DFT results

Task: estimate the rev-vdW-DF2 result for tetragonal ordered Ga2BiSe0.5S0.5 in #119 (remark: doubtful: it includes the strain energy of another functional's geometry).
Answer: energy of formation -0.2 eV per atom

Task: estimate the MACE-MPA-0 (machine-learned potential) result for Ni4GeSi3 in P4mm.
Answer: lowest optical phonon at the zone centre (negative if imaginary) 21.69 cm⁻¹

Task: estimate the GGA-PBEsol result for tetragonal AlOSbZn in #129.
Answer: density of states within about 0.2 eV of the Fermi level 0.354 states/eV per atom

Task: estimate the r²SCAN result for orthorhombic BiLu5Se4 in #71.
Answer: bulk modulus 83 GPa

Q: What does PBEsol+DMFT give for orthorhombic Co3Si in #59?
A: The largest lasting moment of a d shell in the paramagnet is 0.429 μB, the largest instantaneous moment of a d shell is 1.468 μB and the mass enhancement of the quasiparticles is 1.716.

Task: estimate the r²SCAN result for rhombohedral CdMg3O7Zn3 in #160 (ε_biax = +2.4% in the (0001) plane, all other strains zero).
Answer: mean distance to the nearest neighbour 2.002 Å, shortest distance from O to its first shell of neighbours 1.969 Å and longest distance from O to its first shell of neighbours 2.243 Å

Q: What does GGA-PBEsol give for orthorhombic ordered In0.5Ga0.25Al0.25N in #44 (+1% biaxial strain parallel to (001))?
A: The volume is 13 Å³ per atom.

Task: estimate the evGW0@r2SCAN result for ScBiO4 in Cmmm.
Answer: calculated band gap 2.1 eV

Task: estimate the HSE result for Cs4Au2PBi in Amm2.
Answer: elastic Debye temperature 81.47 K

Task: estimate the HSE result for tetragonal AgBiIn6 in #123 (remark: without LO-TO splitting).
Answer: top optical phonon 105 cm⁻¹

Task: estimate the N12-SX result for MgZnAl4O8 in F-43m (at 8 GPa).
Answer: calculated smallest direct gap 7.070 eV

Q: What does CHGNet 0.3.0 (machine-learned potential) give for hexagonal CoNi5 in #189 (-2% biaxial strain parallel to (0001))?
A: The volume is 11 Å³ per atom.

Task: estimate the r²SCAN result for hexagonal AlC2Nb5 in #187 (with the lattice vectors of Zr5AlC2).
Answer: calculated band gap 0.0 eV

Task: estimate the r²SCAN result for monoclinic ordered Ba0.5Sr0.5PbSe2 in #10.
Answer: mean electron mass 0.25 electron masses

Task: estimate the PET-MAD-S 1.6+D3(BJ) (machine-learned potential) result for In2Ga3Al3As8 in P3m1 (P3m1 order with 0% unlike pairs).
Answer: energy relative to the P3m1 order with 20% unlike pairs -1.669 meV/atom

Q: What does PET-OMat-S (machine-learned potential) give for rhombohedral Al2Ga3In2Sb7 in #160?
A: The lowest optical phonon at the zone centre (negative if imaginary) is 22.31 cm⁻¹.

Q: What does r²SCAN give for hcp Y in P63/mmc?
A: The density of states within about 0.4 eV of the Fermi level is 1.643 states/eV per atom.

Q: What does HSE give for orthorhombic Cs3I2ORb in #71 (ε_biax = +2% in the (001) plane, all other strains zero)?
A: The mean distance to the nearest neighbour is 3.158 Å, the shortest distance from Rb to its first shell of neighbours is 2.925 Å and the longest distance from Rb to its first shell of neighbours is 2.925 Å.

Task: estimate the PBEsol+U+SOC result for GdLiS2 in R-3m (on the lattice of GdInS2).
Answer: largest spin moment on one atom 6.833 μB and largest orbital moment on one atom, in size 0.006 μB

Task: estimate the MACE-MPA-0 (machine-learned potential) result for Y8Pd in P-62m (-0.8% biaxial strain in the (0001) plane).
Answer: energy relative to the unstrained cell 0.985 meV/atom and mean in-plane stress, positive in tension -0.655 GPa

Experimentally, unstrained Bi2Se3 (tetradymite, R-3m) has a band gap of 0.27 eV (298 K).
Q: What does revM11 give for rhombohedral Bi2Se3 in #166 (+3% [1-100] uniaxial strain, lateral dimensions fixed)?
A: The calculated smallest direct gap is 5.356 eV.

Q: What does HSE give for YSO in P1 (remark: doubtful: it includes the strain energy of another functional's geometry)?
A: The energy relative to the Cm order with 82% unlike pairs is -137.5 meV/atom.

Q: What does GGA-PBEsol give for cubic Ca2SiZn in #225?
A: The volume is 23 Å³ per atom.

Q: What does r²SCAN give for V3IrN in Pm-3m?
A: The density of states within about 0.2 eV of the Fermi level is 0.754 states/eV per atom.